Computed values

When the decomposition of surface-bound BHN(CH3)2 to surface-bound BN(CH3)2 and hydrogen adatom on Mo(110) is calculated with rev-vdW-DF2, the B-H separation at the saddle point for the dissociating bond is 1.81 Å, the magnitude of the TS imaginary frequency with the slab atoms held fixed is 707 1/cm, the transition-state net Bader charge of the adsorbate is -0.72 e and the zero-point energy correction to the forward activation energy is -0.09 eV.
We ran rev-vdW-DF2 on the decomposition of surface-bound BHCl2 to surface-bound BCl2 and hydrogen adatom on Ru(0001) and found that its B-H separation at the saddle point for the dissociating bond is 2.01 Å, its magnitude of the TS imaginary frequency with the slab atoms held fixed is 355 1/cm, its transition-state net Bader charge of the adsorbate is -0.41 e and its zero-point energy correction to the forward activation energy is -0.09 eV.